First-principles data

Mo2SnSe6 (Cm, #8), neutral Mo interstitial (Mo_i), supercell of 27 atoms; rVV10 (remark: doubtful: the average over energy may be far from the value at the Fermi level itself, and can even change the other way); electronic density of states near the Fermi level (within about 0.4 eV) 0.261 states/eV per atom
Rb2RhCo2S4 (Fmmm), Ir substituting for Co, 1 in 8; r²SCAN; net spin magnetic moment per cell 12 μB; largest local spin magnetic moment μ_spin 1.262 μB
K2Li2ThS4 (C2/m, #12), Ca incorporated on the K sublattice (Ca_K), substituted fraction x = 1/8; r²SCAN (remark: doubtful: the moment doesn't fit the electron count, so bands are partly filled on this k-mesh); calculated maximum bandgap in the neighbourhood of the Fermi energy 2.556 eV; calculated HOMO-LUMO energy gap ΔEHL 0.000 eV
In5Sb2PS3 (Pmm2); HSE06; atomic volume 31 Å³/atom
Hf3Co2Au3 (10-10) surface (P-62m, #189), 12.0 Å thin film; HSE06 (remark: doubtful: it includes the strain energy of another functional's geometry); surface energy per unit area 2.4 J m-2
Hf2TiMo9 (Immm, #71); PET-MAD-S 1.6 (machine-learned potential); vt (polycrystal) 2.821 km s⁻¹; ΘD (elastic) 368.3 K
CsCl2 (I4/mmm, #139); HSE06; calculated maximum bandgap in the neighbourhood of the Fermi energy 4.102 eV; calculated HOMO-LUMO energy gap ΔEHL 4.102 eV
La6CN2 (001) surface (P-1, #2), 8.3 Å thin film; r²SCAN; work function 2.6 eV
Sb8Se3 (C2/m), Te substituting for Se (3-fold site), 1 in 9; r²SCAN+rVV10; electronic density of states near the Fermi level (within about 0.4 eV) 0.148 states/eV per atom
LaRhGa3 (I4mm); LDA; electronic density of states near the Fermi level (within about 0.2 eV) 0.614 states/eV per atom
Nb8CN3 (P-3m1, #164), neutral N vacancy (V_N) (site 1 of 2), supercell of 48 atoms; r²SCAN; mean outward NN displacement Δr around the defect 0.015 angstrom; maximum host-atom displacement Δr_max 0.027 angstrom
RbNaSe (100) surface (P4/nmm, #129), 9.6 Å thin film; PET-OMAD-S (machine-learned potential); surface energy per unit area 0.3 J m-2
Cd2Hg2SeTe3 (Pmm2, #25), Br incorporated on the Te sublattice (Br_Te) (site 1 of 2), substituted fraction x = 1/12; LDA (remark: doubtful: it includes the strain energy of another functional's geometry); ΔE_sub -0.2 eV
TiMnRh2 (P4/mmm, #123), neutral antisite Rh on the Mn sublattice (Rh_Mn), supercell of 32 atoms; r²SCAN+rVV10; electronic density of states near the Fermi level (within about 0.4 eV) 0.382 states/eV per atom; spin polarization P close to the Fermi level -9.24 %; net spin magnetic moment per cell 37.53 μB; largest local spin magnetic moment μ_spin 4.154 μB
GdOs2Si2 (100) surface (I4/mmm, #139), 4.1 Å thin film; HSE06; electronic density of states near the Fermi level (within about 0.2 eV) 0.389 states/eV per atom; spin polarization P close to the Fermi level 33.20 %
TiS3 (Cmcm), sheet, 3 layers; rVV10 (remark: doubtful: the gap is so narrow that the bands may be inverted); directionally averaged hole effective mass (harmonic mean) 0.515 m₀
VIrGa (10-10) surface (P-62m, #189), 18.6 Å thin film; r²SCAN; work function 4.6 eV
Fe2Ni5 (R-3m, #166), Au incorporated on the Ni sublattice (Au_Ni) (next to 12 Ni), 20% Au-doped; optB88-vdW; electronic density of states near the Fermi level (within about 0.4 eV) 1.167 states/eV per atom; spin polarization P close to the Fermi level -50.24 %; net spin magnetic moment per cell 7.5 μB; largest local spin magnetic moment μ_spin 2.573 μB
Rh3Cu5 (R-3m, #166), neutral Cu vacancy (V_Cu) (site 3 of 3), supercell of 32 atoms; r²SCAN+D3(BJ)-ATM; electronic density of states near the Fermi level (within about 0.4 eV) 0.905 states/eV per atom
In4Hf3O12 (P1, #1); HSE06; calculated band gap Eg 4.2 eV
YNiAl2 (100) surface (Cmmm, #65), 8.3 Å thin film; PBEsol; work function 4.2 eV
Mg2Pd3Si (R-3m, #166), Al incorporated on the Si sublattice (Al_Si), substituted fraction x = 1/4; r²SCAN; electronic density of states near the Fermi level (within about 0.4 eV) 0.268 states/eV per atom
Fe2Co3Ni2 (100) surface (C2/m, #12), 11.5 Å thin film; TM; electronic density of states near the Fermi level (within about 0.2 eV) 0.845 states/eV per atom; spin polarization P close to the Fermi level -61.02 %; largest local spin magnetic moment μ_spin 3.037 μB
CoCr2Te4 (001) surface (C2/m, #12), 11.6 Å thin film; r²SCAN; calculated band gap Eg 0.0 eV